DFT results

Within r2SCAN, Sr₂Hf₇O₁₆ (#148) is found to have an average electron effective mass of 2.90 m₀.

Within r2SCAN, Mn₂VTe₄ (#12) is found to have a number of 3d electrons per manganese atom in filled states of 5.4, an occupied Mn 3d band center relative to the Fermi level of -3.73 eV, a number of 3d electrons per vanadium atom in filled states of 3.9, an occupied V 3d band center relative to the Fermi level of -1.54 eV, a number of 5s electrons per tellurium atom in filled states of 1.9 and an occupied Te 5s band center relative to the Fermi level of -11.48 eV.

Within r2SCAN+rVV10, VAsTe₄ (#12) is found to have a m(V) of 1.70 μ_B and a m(As) of 0.05 μ_B.

Within r2SCAN+rVV10, BaAu₂GeSe₃S (#1) is found to have a density of states effective mass for electrons of 0.52 m₀, a conduction band effective density of states N_c at room temperature of 9.4e+18 cm^-3, a splitting between the lowest and second-lowest conduction bands of 1.49 eV, a hole effective mass of 0.48 m₀, a hole DOS mass m_dh of 0.63 m₀ and an effective valence band density of states (300 K) of 1.2e+19 cm^-3.

Within r2SCAN+rVV10 shifted to the HSE06 gap, CaSiCl (#166) is found to have a n(0) of 2.73, an electronic part of the relative permittivity (ε_el) of 7.44, a refractive index n (λ = 589 nm) of 3.11, a birefringence in the long-wavelength limit of 0.413, a birefringence (λ = 589 nm) of 0.595 and a direct-transition absorption onset at α = 1 × 10⁴ cm⁻¹ of 1.81 eV.

Within r2SCAN, Ba3Tb2IrO9 (P-3m1) is found to have a volume per atom of 15.6 Å³ per atom.

NpBr3 (P63/m) was studied in r2SCAN+rVV10, where its magnetic moment per atom equals 0.00 μB per atom.

La₂CuZn₄Si₃ (#115) was studied in r2SCAN, where its ratio of absorption cross-section to particle volume for a small sphere suspended in water at wavelengths of 400 to 700 nm equals 12 μm²/μm³ and its ratio of absorption cross-section to particle volume for a small sphere suspended in water at wavelengths of 700 to 1350 nm equals 4.5 μm²/μm³.

Within r2SCAN, LaAuSi (Immm) is found to have a reflectivity (450 nm) of 40 %, a reflectivity (550 nm) of 45 %, a reflectivity (633 nm) of 44 % and a reflectivity (650 nm) of 45 %.

Within r2SCAN, NbFe4Ni (F-43m) is found to have a formation energy from the elements of 0.04 eV/atom.

TiNb₂O₇ (titanium niobium oxide) (#8) was studied in r2SCAN, where its formation energy from the elements equals -3.01 eV/atom.

Within r2SCAN, LiScS₂ (#166) is found to have a 11 component of the elastic stiffness tensor in Voigt notation of 140 GPa, a 12 component of the elastic stiffness tensor in Voigt notation of 34.2 GPa, a 13 component of the elastic stiffness tensor in Voigt notation of 24.4 GPa, a 33 component of the elastic stiffness tensor in Voigt notation of 94.7 GPa, a 44 component of the elastic stiffness tensor in Voigt notation of 27.9 GPa and a 14 component of the elastic stiffness tensor in Voigt notation of -2.2 GPa.

Within r2SCAN+rVV10, Ag₅Br₄F₂ (#12) is found to have a wavelength at the reflectance minimum of 640 nm and a reflectivity at the dip wavelength of 8 %.

Within r2SCAN, LaCo4B (P6/mmm) is found to have a boron electric field gradient (V_zz) of -0.31 ×10²¹ V/m², an electric field gradient asymmetry η at the boron nucleus of 0.70, a magnitude of C_Q(B) of 0.306 MHz and a B NQR frequency ν_NQR (highest line) of 0.165 MHz.

Rb2Ag2NpSe4 (C2/m) was studied in r2SCAN+rVV10, where its theoretical E_gap equals 0.73 eV.

NpAsSe (#11) was studied in r2SCAN, where its magnitude of the Np spin magnetic moment with spin-orbit coupling equals 3.52 μ_B.

Ta₁₄W (#136) was studied in r2SCAN, where its volume per atom equals 18.3 Å³ per atom.

TiPdCuAu (#119) was studied in r2SCAN, where its Ti 3d PDOS at E_F (states/eV/Ti atom) equals 1.03, its Pd 4d PDOS at E_F (states/eV/Pd atom) equals 0.18, its Cu 3d PDOS at E_F (states/eV/Cu atom) equals 0.12 and its Au 5d PDOS at E_F (states/eV/Au atom) equals 0.085.

Within r2SCAN, Gd4PtCd (F-43m) is found to have an electronic DOS at the Fermi energy of 0.79 per eV per atom.

Po₂Se (#186) was studied in r2SCAN+rVV10, where its volume per atom equals 32.8 Å³ per atom.

Ba₂VSe₅ (#8) was studied in r2SCAN+rVV10, where its nearest-neighbour bond length d(V–Se) equals 2.20 Å and its nearest-neighbour bond length d(Ba–Se) equals 3.38 Å.

Within r2SCAN+rVV10, Pt₃Bi₄Te₂ (#157) is found to have a wavelength at the reflectance minimum of 610 nm and a reflectivity at the dip wavelength of 55 %.

La₄Ni₃Bi₈ (#115) was studied in r2SCAN+rVV10, where its number of 5d electrons per lanthanum atom in filled states equals 2.2, its number of 4f electrons per lanthanum atom in filled states equals 0.2, its occupied La 4f band center relative to the Fermi level equals -1.43 eV, its number of 3d electrons per nickel atom in filled states equals 8.9, its occupied Ni 3d band center relative to the Fermi level equals -1.56 eV and its number of 6s electrons per bismuth atom in filled states equals 1.7.

Within HSE06, Nb₂O₂(SO₄)₃ (#33) is found to have a theoretical E_gap of 4.75 eV.